HISS run on NiIn2 (Fm-3m, cubic) finished: C44 = 36.64 GPa, VRH Poisson's ratio = 0.315, longitudinal wave speed cL in a polycrystal = 4.259 km/s, speed of sound (shear waves, polycrystal) = 2.216 km/s, Debye temperature from elastic constants = 275.6 K